| compound | symmetry | theory | result |
|---|---|---|---|
| Tl2HgCdF6 (thallium mercury cadmium fluoride) | C2/m, No. 12 | r²SCAN | 4d orbital population per Cd atom (occupied states) 9.9; centroid of the occupied Cd 4d PDOS (E_VBM = 0) -5.61 eV; 2p orbital population per F atom (occupied states) 5.7; centroid of the occupied F 2p PDOS (E_VBM = 0) -2.50 eV |
| ScFeAl4 | Pmma | r²SCAN | 3d orbital population per Sc atom (occupied states) 1.9; mean energy of the filled scandium 3d states measured from the Fermi level -1.88 eV; 3d orbital population per Fe atom (occupied states) 7.2; mean energy of the filled iron 3d states measured from the Fermi level -1.78 eV; 3p orbital population per Al atom (occupied states) 2.3; mean energy of the filled aluminum 3p states measured from the Fermi level -3.60 eV |
| Mg3Ru2CuSn3 | P-62m | r²SCAN | 5p orbital population per Sn atom (occupied states) 3.2; mean energy of the filled tin 5p states measured from the Fermi level -3.44 eV |
| SmTl | P4/mmm | r²SCAN | 5d orbital population per Sm atom (occupied states) 2.1; mean energy of the filled samarium 5d states measured from the Fermi level -1.86 eV; 6s orbital population per Tl atom (occupied states) 1.3; mean energy of the filled thallium 6s states measured from the Fermi level -6.83 eV; 6p orbital population per Tl atom (occupied states) 2.1; mean energy of the filled thallium 6p states measured from the Fermi level -1.80 eV |
| Sr2ZnAl4Si3 (strontium zinc aluminum silicide) | P-4m2, No. 115 | r²SCAN | 3d orbital population per Zn atom (occupied states) 9.9; mean energy of the filled zinc 3d states measured from the Fermi level -7.88 eV; 3p orbital population per Al atom (occupied states) 2.3; mean energy of the filled aluminum 3p states measured from the Fermi level -4.14 eV; 3p orbital population per Si atom (occupied states) 3.2; mean energy of the filled silicon 3p states measured from the Fermi level -3.84 eV |
| BC3K2N3 | Fdd2, No. 43 | r²SCAN | 2p orbital population per N atom (occupied states) 3.7; centroid of the occupied N 2p PDOS (E_VBM = 0) -4.93 eV |
| C8H16BaN4O9S2 | P-1, No. 2 | r2SCAN+rVV10 | 2p orbital population per N atom (occupied states) 3.7; centroid of the occupied N 2p PDOS (E_VBM = 0) -6.77 eV; 1s orbital population per H atom (occupied states) 0.4; centroid of the occupied H 1s PDOS (E_VBM = 0) -7.74 eV; 3p orbital population per S atom (occupied states) 4.4; centroid of the occupied S 3p PDOS (E_VBM = 0) -1.57 eV |
| BaMgAgSn2 intermetallic | I-4m2, No. 119 | r²SCAN | 5p orbital population per Ba atom (occupied states) 6.0; mean energy of the filled barium 5p states measured from the Fermi level -13.82 eV; 4d orbital population per Ag atom (occupied states) 9.8; mean energy of the filled silver 4d states measured from the Fermi level -4.82 eV; 5s orbital population per Sn atom (occupied states) 1.6; mean energy of the filled tin 5s states measured from the Fermi level -7.39 eV |
| YScRhPt | P4mm | r²SCAN | 5d orbital population per Pt atom (occupied states) 9.0; mean energy of the filled platinum 5d states measured from the Fermi level -3.70 eV |
| TlNbV2O8 (thallium niobium vanadium oxide) | Pnma, No. 62 | r²SCAN | 6s orbital population per Tl atom (occupied states) 1.9; centroid of the occupied Tl 6s PDOS (E_VBM = 0) -1.83 eV; 6p orbital population per Tl atom (occupied states) 0.4; centroid of the occupied Tl 6p PDOS (E_VBM = 0) -2.24 eV; 4d orbital population per Nb atom (occupied states) 2.4; centroid of the occupied Nb 4d PDOS (E_VBM = 0) -3.76 eV |
| Sc6IrSb2 | P-62m | r²SCAN | 5p orbital population per Sb atom (occupied states) 4.1; mean energy of the filled antimony 5p states measured from the Fermi level -3.37 eV |
| NiCu3 intermetallic | Cmmm, No. 65 | r²SCAN | 3d orbital population per Ni atom (occupied states) 9.0; mean energy of the filled nickel 3d states measured from the Fermi level -1.42 eV; 3d orbital population per Cu atom (occupied states) 9.8; mean energy of the filled copper 3d states measured from the Fermi level -2.98 eV |